tetragonal Ba<sub>2</sub>ZnGe<sub>2</sub>OS<sub>6</sub> (P-42<sub>1</sub>m, no. 113) / a photodiode's simulation (drift-diffusion, with HSE06's gap and AMSET on r²SCAN's bands) / photodiode bandwidth 0.59 GHz / bandwidth-efficiency product 0.51 GHz / saturation current density 139.3 A/cm² / quantum efficiency at 355 nm 86 %
hexagonal ordered GaTe<sub>0.25</sub>Se<sub>0.75</sub> (P6<sub>3</sub>mc, no. 186) / a photodiode's simulation (drift-diffusion, with HSE06's gap and AMSET on r²SCAN's bands) / photodiode bandwidth 48.65 GHz / bandwidth-efficiency product 33.64 GHz / saturation current density 6962.9 A/cm²
ZnIn2Te4 (I-4) / a photodiode's simulation (drift-diffusion, with HSE06's gap and AMSET on r²SCAN's bands) / photodiode bandwidth 10.98 GHz / bandwidth-efficiency product 10.97 GHz / saturation current density 1054.5 A/cm² / quantum efficiency at 670 nm 100 %
hexagonal YGaO<sub>3</sub> (P6<sub>3</sub>cm, no. 185), wavelength: 213, thickness: 1000, diameter: 30, bias: 2, gap: HSE06, bands: semilocal, electron mobility: 100, hole mobility: 10, permittivity: 13.8 / a photodiode's simulation (drift-diffusion from r²SCAN and HSE06, with an input set by hand) (remark: with an input set by hand) / photodiode bandwidth 17.20 GHz / quantum efficiency at 213 nm 100 % / bandwidth-efficiency product 17.20 GHz / saturation current density 3003.9 A/cm²
wurtzite-derived Zn<sub>3</sub>MoN<sub>4</sub> / a photodiode's simulation (drift-diffusion, with HSE06's gap and AMSET on r²SCAN's bands) (remark: for evenly absorbed light, since the calculation absorbs none) / photodiode bandwidth 1.60 GHz / saturation current density 401.1 A/cm²
Ca2Ge3O8 (C2/m), wavelength: 193, thickness: 2000, diameter: 80, bias: 5, gap: G0W0, bands: semilocal / a photodiode's simulation (drift-diffusion, with G0W0's gap and AMSET on r²SCAN's bands) / photodiode bandwidth 4.67 GHz / quantum efficiency at 193 nm 98 % / bandwidth-efficiency product 4.57 GHz / saturation current density 591.9 A/cm²
monoclinic tin(II) tetrachloroaluminate (Al<sub>2</sub>SnCl<sub>8</sub>) (C2/c, no. 15) / a photodiode's simulation (drift-diffusion, with HSE06's gap and AMSET on r²SCAN's bands) / photodiode bandwidth 0.0772 GHz / bandwidth-efficiency product 0.08 GHz / saturation current density 8.5 A/cm² / quantum efficiency at 193 nm 100 %
PbHfS3 (Pnma), wavelength: 355, thickness: 2000, diameter: 80, bias: 5, gap: HSE06, bands: hse06 / a photodiode's simulation (drift-diffusion, with HSE06's gap and carriers and r²SCAN's spectrum) / photodiode bandwidth 1.40 GHz / quantum efficiency at 355 nm 100 % / bandwidth-efficiency product 1.40 GHz / saturation current density 179.8 A/cm²
monoclinic Ba<sub>2</sub>MgO<sub>3</sub> (C2/c, no. 15) / a photodiode's simulation (drift-diffusion, with HSE06's gap and AMSET on r²SCAN's bands) / photodiode bandwidth 1.30 GHz / bandwidth-efficiency product 1.30 GHz / saturation current density 311.1 A/cm² / quantum efficiency at 213 nm 100 %
perovskite barium metastannate, wavelength: 266, thickness: 1000, diameter: 30, bias: 2, gap: G0W0, bands: semilocal / a photodiode's simulation (drift-diffusion, with G0W0's gap and AMSET on r²SCAN's bands) / photodiode bandwidth 16.19 GHz / quantum efficiency at 266 nm 100 % / bandwidth-efficiency product 16.18 GHz / saturation current density 3157.6 A/cm²
tetragonal Zr<sub>3</sub>GeO<sub>8</sub> (I-42m, no. 121) / a photodiode's simulation (drift-diffusion, with HSE06's gap and AMSET on r²SCAN's bands) / photodiode bandwidth 3.40 GHz / bandwidth-efficiency product 3.40 GHz / saturation current density 1060.2 A/cm² / quantum efficiency at 193 nm 100 %
cubic Pb<sub>2</sub>Y<sub>2</sub>O<sub>7</sub> (Fd-3m, no. 227) / a photodiode's simulation (drift-diffusion, with HSE06's gap and AMSET on r²SCAN's bands) / photodiode bandwidth 4.79 GHz / bandwidth-efficiency product 4.79 GHz / saturation current density 393.5 A/cm² / quantum efficiency at 193 nm 100 %
anti-PbCl2-type dirubidium sulfide, wavelength: 266, thickness: 1000, diameter: 30, bias: 2, gap: G0W0, bands: semilocal / a photodiode's simulation (drift-diffusion, with G0W0's gap and AMSET on r²SCAN's bands) / photodiode bandwidth 5.08 GHz / quantum efficiency at 266 nm 100 % / bandwidth-efficiency product 5.08 GHz / saturation current density 592.8 A/cm²
PbSeO4 (P21/c) / a photodiode's simulation (drift-diffusion, with HSE06's gap and AMSET on r²SCAN's bands) / photodiode bandwidth 1.98 GHz / bandwidth-efficiency product 1.98 GHz / saturation current density 505.0 A/cm² / quantum efficiency at 193 nm 100 %
rhombohedral LaBiO<sub>3</sub> (R3c, no. 161) / a photodiode's simulation (drift-diffusion, with HSE06's gap and AMSET on r²SCAN's bands) / photodiode bandwidth 1.18 GHz / bandwidth-efficiency product 1.18 GHz / saturation current density 267.8 A/cm² / quantum efficiency at 213 nm 100 %
monoclinic ordered Ba<sub>0.5</sub>Sr<sub>0.5</sub>CeO<sub>3</sub> (P2<sub>1</sub>/m, no. 11) / a photodiode's simulation (drift-diffusion, with HSE06's gap and AMSET on r²SCAN's bands) / photodiode bandwidth 0.58 GHz / bandwidth-efficiency product 0.58 GHz / saturation current density 101.8 A/cm² / quantum efficiency at 248 nm 100 %
high-temperature clinoenstatite (magnesium metasilicate) (C2/c, no. 15) / a photodiode's simulation (drift-diffusion, with HSE06's gap and AMSET on r²SCAN's bands) (remark: for evenly absorbed light, since the calculation absorbs none) / photodiode bandwidth 0.62 GHz / saturation current density 123.3 A/cm²
rhombohedral Dy<sub>9</sub>Al<sub>5</sub>S<sub>21</sub> (R3, no. 146), wavelength: 270, thickness: 2000, diameter: 80, bias: 5, gap: HSE06, bands: semilocal / a photodiode's simulation (drift-diffusion, with HSE06's gap and AMSET on r²SCAN's bands) / photodiode bandwidth 1.14 GHz / quantum efficiency at 270 nm 100 % / bandwidth-efficiency product 1.14 GHz / saturation current density 121.4 A/cm²
hexagonal BaSi<sub>4</sub>O<sub>9</sub> (P-6c2, no. 188) / a photodiode's simulation (drift-diffusion, with HSE06's gap and AMSET on r²SCAN's bands) / photodiode bandwidth 0.34 GHz / bandwidth-efficiency product 0.03 GHz / saturation current density 76.6 A/cm² / quantum efficiency at 193 nm 8 %
monoclinic Ge<sub>4</sub>SiSe<sub>6</sub> (Cc, no. 9) / a photodiode's simulation (drift-diffusion, with HSE06's gap and AMSET on r²SCAN's bands) / photodiode bandwidth 4.06 GHz / bandwidth-efficiency product 4.06 GHz / saturation current density 653.5 A/cm²
MgGaON (Pca21) / a photodiode's simulation (drift-diffusion, with HSE06's gap and AMSET on r²SCAN's bands) (remark: for evenly absorbed light, since the calculation absorbs none) / photodiode bandwidth 25.81 GHz / saturation current density 6274.0 A/cm²
La<sub>3</sub>Al<sub>5</sub>O<sub>12</sub> garnet / a photodiode's simulation (drift-diffusion, with HSE06's gap and AMSET on r²SCAN's bands) / photodiode bandwidth 2.04 GHz / bandwidth-efficiency product 2.04 GHz / saturation current density 290.6 A/cm² / quantum efficiency at 193 nm 100 %
orthorhombic Mg<sub>2</sub>CdSe<sub>3</sub> (Cmc2<sub>1</sub>, no. 36), wavelength: 470, thickness: 500, diameter: 20, bias: 1.2, gap: HSE06, bands: semilocal / a photodiode's simulation (drift-diffusion, with HSE06's gap and AMSET on r²SCAN's bands) (remark: for evenly absorbed light, since the calculation absorbs none) / photodiode bandwidth 8.11 GHz / saturation current density 2162.8 A/cm²
Ba2YAg5S6 (C2/m) / a photodiode's simulation (drift-diffusion, with HSE06's gap and AMSET on r²SCAN's bands) / photodiode bandwidth 1.70 GHz / bandwidth-efficiency product 1.70 GHz / saturation current density 149.7 A/cm² / quantum efficiency at 355 nm 100 %